{"compound": "CrW2Ta2Mn", "space_group": "C2/m, #12", "method": "DFT (PBEsol)", "average distance from the Mn site to its 6 nearest neighbors [Å]": 2.511}